DFT results

* Pb7Si2C3 (space group P3m1): DFT (PBEsol) density of states within about 0.4 eV of the Fermi energy 0.412 states/eV per atom